First-principles data

compound  symmetry  system  theory  remark  E$_{form}$ [eV]
NaLa$_{2}$TlTe$_{4}$  P2/m  neutral vacant Tl site, 32-atom simulation cell, with respect to the elemental phases  hybrid DFT (HSE06)  doubtful: it includes the strain energy of another functional's geometry  1.72